DFT results

Q: What does r2SCAN give for orthorhombic Li3Sr2SbO6 (#70)?
A: The volume is 12.5 Å3/atom.